Simulation summary

Compound & Space group & System & Theory & Remark & Result & measured \\
\hline
clinohedrite (CaZnSiO$_4$·H$_2$O) & - & - & r2SCAN & - & compression modulus 97 GPa & - \\
ilmenite-type magnesium metastannate & - & - & r2SCAN & - & crystal density 5.62 g/cc; energy relative to the most stable decomposition products 9 meV per atom; cohesive energy 5.01 eV per atom & - \\
rubidium cyanamide (Rb$_2$CN$_2$) & #12 & - & r2SCAN & - & crystal density 3.39 g/cc; energy relative to the most stable decomposition products -286 meV per atom; cohesive energy 4.30 eV per atom & - \\
Ti$_5$P$_3$ & #193 & - & PBEsol & - & net magnetic moment μ 0.0 Bohr magnetons per atom & - \\
Gd$_3$Y$_5$O$_{12}$ & #148 & face: (0 0 1) & r2SCAN & - & mean specific surface energy of the Wulff polyhedron 1.03 J/m^2; area fraction of the dominant facet family in the Wulff shape 75 %; Wulff shape flatness 1; particle elongation (Gibbs–Wulff construction) 1; Wadell sphericity of the Wulff polyhedron 0.85; 5 nm particle formation energy -3.675 eV per atom & - \\
ScZr$_3$Sb$_2$ & #107 & - & r2SCAN & - & shear modulus G 41 GPa; modulus of elasticity 109 GPa & - \\
Ti$_5$N$_2$ & #15 & single technetium impurity atom & r2SCAN & - & ΔH$_{sol}$(Tc) 0.44 eV; solution energy of Tc at the solubility limit 1.74 eV; misfit volume of Tc -3.4 Å³ & - \\
CaLaCrTiO$_6$ & #7 & - & r2SCAN & - & largest local moment 2.33 μB; net magnetization 0.00 T; energy change from FM to the most stable non-FM ordering -18 meV per magnetic atom & - \\
Lu6WBi2 & P-62m & - & r2SCAN & - & formation energy per atom -0.4 eV per atom & - \\
AlVO$_3$ & #148 & start: r²SCAN & G₀W₀@r2SCAN & - & G₀W₀(r²SCAN) bandgap 1.58 eV; minimum spin-conserving direct band gap (r2SCAN+G0W0) 1.61 eV; splitting between majority- and minority-spin conduction band minima in r²SCAN-based G0W0 0.00 eV; VBM spin splitting from G0W0 with an r2SCAN starting point 0.00 eV & - \\
Rh$_3$Ge$_7$ & #229 & - & r2SCAN & - & adsorption energy E$_{ads}$ of H at the r2SCAN level -0.139 eV; adsorption energy of CO calculated with the r²SCAN functional -1.33 eV; r²SCAN adsorption energy difference ΔE_H − ΔE_CO 1.19 eV & - \\
Sc$_8$CoNi$_2$ & #12 & - & r2SCAN+rVV10 & the magnetic order is undecided & largest local moment 1.03 μB; net magnetization 0.01 T; abs((N_↑ − N_↓)/(N_↑ + N_↓)) at E$_F$ 21 %; energy change from FM to the most stable non-FM ordering 0.0 meV per magnetic atom & - \\
Ba$_2$Hf$_3$O$_8$ & #12 & - & r2SCAN & - & volume 16 Å^3/atom & - \\
Ca$_2$ScGaO$_5$ & #46 & - & r2SCAN & - & formation energy per atom -3.1 eV per atom & - \\
ordered MgTe$_{0.8}$Se$_{0.2}$ & #156 & - & r2SCAN+rVV10 & - & compression modulus 40 GPa & - \\
TiFeNi$_6$ & #123 & - & r2SCAN & - & shear modulus G 104 GPa; modulus of elasticity 268 GPa & - \\
Ba2Zn2(AsO4)2(TeO3) & P21/c & - & r2SCAN & - & shear modulus G 23 GPa; modulus of elasticity 59 GPa & - \\
wurtzite gallium monophosphide & - & - & HSE06 & - & formation energy per atom -0.5 eV per atom & GaP (zincblende, F-43m): formation enthalpy -100.4 kJ/mol (298.15 K) \\
YCu$_6$Si$_2$ & #139 & - & r2SCAN & - & compression modulus 136 GPa & - \\
WSe$_7$F$_{48}$(10-17) & #148 & - & r2SCAN+rVV10 & - & surface energy per unit area 0.1 J/m^2 & - \\
Ga2SiS & I-42d & - & r2SCAN & - & formation energy per atom -0.3 eV per atom & - \\
Zr$_3$P & #86 & - & PBEsol & - & volume 19 Å^3/atom & - \\
Na$_3$AgSe$_2$ & #72 & - & r2SCAN & - & lowest formation energy of an A$_B$ + B$_A$ antisite defect pair 0.47 eV & - \\
B2 ScAl & Pm-3m & - & r2SCAN & - & volume 19 Å^3/atom & - \\
Ca3YIn4 & P4/mmm & - & r2SCAN & - & volume 28 Å^3/atom & - \\
MgPd2Au & I4/mmm & neutral Pd vacancy & r2SCAN with the RPA's correction & - & RPA-corrected E$_f$(V_Pd) 1.41 eV & - \\
Sc$_{24}$CrSe$_{23}$S$_{24}$ & #1 & - & r2SCAN & - & crystal density 4.04 g/cc; energy relative to the most stable decomposition products 102 meV per atom; cohesive energy 4.88 eV per atom; density of states at the Fermi energy 0.00 per eV per atom & - \\
Ag$_{16}$ScGa$_8$Al$_7$Se$_{32}$ & #82 & - & HSEsol & - & calculated electronic band gap 1.9 eV & - \\
Li$_3$FeCr$_2$O$_6$ & #12 & - & r2SCAN+U & - & shear modulus G 84 GPa; modulus of elasticity 209 GPa & - \\
Al2Te3 & Cc & (010) surface & band alignment in G0W0 (on r2SCAN's bands) & - & G0W0 ionization potential of the most stable surface 6.10 eV; depth of the G0W0 conduction band minimum below the vacuum level at the most stable surface 3.47 eV & - \\
GdH$_2$Cl & #166 & - & r2SCAN+rVV10 & - & largest local moment 6.82 μB; net magnetization 0.00 T; energy change from FM to the most stable non-FM ordering -4 meV per magnetic atom & - \\
ordered ZnTe$_{0.25}$Se$_{0.75}$ & #160 & - & r2SCAN+rVV10 & - & compression modulus 63 GPa & - \\